quartz-type germanium dioxide, Y replacing Ge (Y_Ge), spin magnetic moments of 2 and 1 μB in charge states +1 and 0, respectively
functional: HSE06
remark: it has rearranged away from the named sites; the same atoms are lower as another defect; the spin is unsure; the carrier changes its orbital on the way; a real capture probably passes through an excited state; one vibration describes it poorly; from an extrapolated curve; such barriers missed their lab check, and real ones can be far lower
classical capture barrier from the configuration-coordinate curves (hole capture at charge 0): 0.05 eV

beta-Si3N4 (space group P63/m), B on Si's site next to Si on N's site, on the N site with 3 Si neighbours at a mean 1.73 Å, net spin 0 μB at charge 0 and 1 μB at charge -1
functional: HISS
remark: the same atoms are lower as another defect; one charge is never the lowest (negative U); from an extrapolated curve; such barriers missed their lab check, and real ones can be far lower
classical capture barrier from the configuration-coordinate curves (electron capture at charge 0): 0.01 eV

anatase (titanium dioxide), Y replacing Ti (Y_Ti), spin magnetic moments of 1 and 0 μB in charge states 0 and -1, respectively
functional: r²SCAN
remark: the same atoms are lower as another defect; the host also self-traps holes; from an extrapolated curve; such barriers missed their lab check, and real ones can be far lower
classical capture barrier from the configuration-coordinate curves (hole capture at charge -1): 0.14 eV
Marcus capture barrier (hole capture at charge -1): 0.16 eV

ferroelectric orthorhombic hafnium oxide, N replacing O (N_O), on O bonded to 3 Hf at 2.10 Å on average, magnetization 0 μB per cell at charge +1 and 1 μB per cell at charge 0
functional: DD-r²SCAN
remark: a lower electronic state was found; the carrier changes its orbital on the way; one vibration describes it poorly; from an extrapolated curve; such barriers missed their lab check, and real ones can be far lower
classical capture barrier from the configuration-coordinate curves (electron capture at charge +1): 0.00 eV

tungstenite (tungsten disulfide) (space group P6_3/mmc), interstitial H atom (H_i), spin magnetic moments of 1 and 0 μB in charge states 0 and -1, respectively
functional: HSE06
remark: such barriers missed their lab check, and real ones can be far lower
classical capture barrier from the configuration-coordinate curves (electron capture at charge 0): 0.09 eV
Marcus capture barrier (electron capture at charge 0): 0.11 eV
Marcus capture barrier (hole capture at charge -1): 2.20 eV

HZO (HfZrO4) (space group Pc), oxygen divacancy (V_O–V_O), first O site with 2 Hf and 1 Zr neighbours (average 2.11 Å), second O site with 2 Hf and 2 Zr neighbours (average 2.19 Å), total moment 0 μB in the -2 charge state and 1 μB in the -3 state
functional: r²SCAN
remark: one charge is never the lowest (negative U); one charge would lose its carrier to a band; from an extrapolated curve; such barriers missed their lab check, and real ones can be far lower
classical capture barrier from the configuration-coordinate curves (electron capture at charge -2): 0.21 eV
Marcus capture barrier (electron capture at charge -2): 0.21 eV

corundum (alumina), interstitial W atom (W_i), net spin moment: 0 μB for charge +6, 1 μB for charge +5, metastable defect configuration for charge +5
functional: HSE06
remark: the same atoms are lower as another defect; one charge is never the lowest (negative U); an unsure charge correction; such barriers missed their lab check, and real ones can be far lower
classical capture barrier from the configuration-coordinate curves (hole capture at charge +5): 0.19 eV
Marcus capture barrier (hole capture at charge +5): 0.19 eV

wurtzite ZnO (space group P63mc), Mo on Zn's site, net spin 1 μB at charge +3 and 2 μB at charge +2
functional: DD-r²SCAN
remark: from an extrapolated curve; such barriers missed their lab check, and real ones can be far lower
classical capture barrier from the configuration-coordinate curves (electron capture at charge +3): 0.18 eV

α-quartz silica, O vacancy adjacent to C replacing Si (V_O–C_Si), net spin moment: 0 μB for charge -2, 1 μB for charge -3, metastable defect configuration for charge -2
functional: r²SCAN
remark: it has rearranged away from the named sites; an unsure charge correction; one vibration describes it poorly; such barriers missed their lab check, and real ones can be far lower
classical capture barrier from the configuration-coordinate curves (electron capture at charge -2): 1.29 eV

gallium arsenide (GaAs), Bi replacing Ga (Bi_Ga), spin magnetic moments of 1 and 0 μB in charge states +1 and 0, respectively
functional: r²SCAN
remark: such barriers missed their lab check, and real ones can be far lower
classical capture barrier from the configuration-coordinate curves (electron capture at charge +1): 0.26 eV
Marcus capture barrier (electron capture at charge +1): 0.27 eV
classical capture barrier from the configuration-coordinate curves (hole capture at charge 0): 0.60 eV
Marcus capture barrier (hole capture at charge 0): 0.53 eV

BN (space group F-43m), Ni on B's site, net spin 3 μB at charge 0 and 2 μB at charge -1
functional: r²SCAN
remark: from an extrapolated curve; such barriers missed their lab check, and real ones can be far lower
classical capture barrier from the configuration-coordinate curves (electron capture at charge 0): 2.41 eV

indium phosphide (InP), In on the P site (In_P), spin magnetic moments of 2 and 3 μB in charge states +2 and +1, respectively
functional: DD-r²SCAN
remark: the spin is unsure; from an extrapolated curve; such barriers missed their lab check, and real ones can be far lower
classical capture barrier from the configuration-coordinate curves (electron capture at charge +2): 0.28 eV

4H-SiC (space group P63mc), Zn on Si's site, on the hexagonal site of Si, net spin 3 μB at charge +1 and 2 μB at charge 0
functional: DD-r²SCAN
remark: the spin is unsure; from an extrapolated curve; such barriers missed their lab check, and real ones can be far lower
classical capture barrier from the configuration-coordinate curves (hole capture at charge 0): 0.00 eV

beta-gallium oxide (space group C2/m), Ga vacancy adjacent to F replacing O (V_Ga–F_O), mean bond lengths 1.84 Å to the 4 O neighbours of the Ga site and 1.91 Å to the 3 Ga neighbours of the O site, net magnetization 3 μB at charge +1 and 2 μB at charge 0, metastable configuration of charge 0
functional: HISS
remark: the spin is unsure; from an extrapolated curve; such barriers missed their lab check, and real ones can be far lower
classical capture barrier from the configuration-coordinate curves (electron capture at charge +1): 0.78 eV

magnesium oxide (MgO), Ga replacing Mg (Ga_Mg), spin magnetic moments of 1 and 0 μB in charge states 0 and -1, respectively
functional: HSE06
remark: one charge is never the lowest (negative U); such barriers missed their lab check, and real ones can be far lower
classical capture barrier from the configuration-coordinate curves (electron capture at charge 0): 0.01 eV
Marcus capture barrier (electron capture at charge 0): 0.01 eV

cubic scandium oxide (space group Ia-3), Mg replacing Sc (Mg_Sc), Sc site in a shell of 6 O, mean radius 2.12 Å, charge states 0 and -1 with net moments of 1 μB and 0 μB respectively, the -1 state being metastable
functional: HISS
remark: the same atoms are lower as another defect; the carrier changes its orbital on the way; from an extrapolated curve; such barriers missed their lab check, and real ones can be far lower
classical capture barrier from the configuration-coordinate curves (hole capture at charge -1): 0.00 eV

aluminum nitride (AlN), Al vacancy adjacent to Be replacing Al (V_Al–Be_Al), spin magnetic moments of 0 and 1 μB in charge states -2 and -3, respectively
functional: HSE06
remark: the spin is unsure; may be a broken-symmetry spin state; the pair isn't bound at some charges; the carrier's state changes on the way, so the curve is extrapolated; from an extrapolated curve; such barriers missed their lab check, and real ones can be far lower
classical capture barrier from the configuration-coordinate curves (electron capture at charge -2): 1.20 eV

silicon (Si), interstitial C atom adjacent to a substitutional In dopant (C_i–In_Si), spin magnetic moments of 1 and 0 μB in charge states 0 and -1, respectively
functional: HSE06
remark: such barriers missed their lab check, and real ones can be far lower
classical capture barrier from the configuration-coordinate curves (electron capture at charge 0): 0.38 eV
Marcus capture barrier (electron capture at charge 0): 0.36 eV
Marcus capture barrier (hole capture at charge -1): 0.77 eV

gallium antimonide (GaSb), Ni replacing Ga (Ni_Ga), spin magnetic moments of 2 and 1 μB in charge states -1 and -2, respectively
functional: r²SCAN
remark: one charge would lose its carrier to a band; from an extrapolated curve; such barriers missed their lab check, and real ones can be far lower
classical capture barrier from the configuration-coordinate curves (electron capture at charge -1): 0.14 eV
classical capture barrier from the configuration-coordinate curves (hole capture at charge -2): 0.67 eV

zinc-blende SiGe, Ir replacing Si (Ir_Si), ordered alloy, total magnetic moment 1 μB for q = 0 and 0 μB for q = -1
functional: HSE06
remark: the same atoms are lower as another defect; the spin is unsure; from an extrapolated curve; such barriers missed their lab check, and real ones can be far lower
classical capture barrier from the configuration-coordinate curves (electron capture at charge 0): 0.02 eV
classical capture barrier from the configuration-coordinate curves (hole capture at charge -1): 0.69 eV

monoclinic zirconia (space group P2_1/c), interstitial N atom (N_i), net spin moment: 1 μB for charge 0, 0 μB for charge -1, metastable defect configuration for charge 0
functional: HISS
remark: one charge is never the lowest (negative U); such barriers missed their lab check, and real ones can be far lower
classical capture barrier from the configuration-coordinate curves (electron capture at charge 0): 0.40 eV
Marcus capture barrier (electron capture at charge 0): 0.30 eV

wurtzite GaN (space group P63mc), Fe on Ga's site next to a vacancy of N, net spin 5 μB at charge +3 and 4 μB at charge +2, in a metastable form at charge +2
functional: DD-r²SCAN
remark: such barriers missed their lab check, and real ones can be far lower
classical capture barrier from the configuration-coordinate curves (hole capture at charge +2): 0.05 eV
Marcus capture barrier (hole capture at charge +2): 0.06 eV

bixbyite In2O3 (space group Ia-3), Se on O's site, net spin 1 μB at charge +5 and 0 μB at charge +4
functional: HISS
remark: it has rearranged away from the named sites; one charge is never the lowest (negative U); an unsure charge correction; the host also self-traps holes; such barriers missed their lab check, and real ones can be far lower
classical capture barrier from the configuration-coordinate curves (hole capture at charge +4): 0.07 eV
Marcus capture barrier (hole capture at charge +4): 0.07 eV

C (space group Fd-3m), Ge on C's site next to Mg on C's site, net spin 0 μB at charge 0 and 1 μB at charge -1
functional: r²SCAN
remark: it has rearranged away from the named sites; the carrier changes its orbital on the way; from an extrapolated curve; such barriers missed their lab check, and real ones can be far lower
classical capture barrier from the configuration-coordinate curves (electron capture at charge 0): 0.24 eV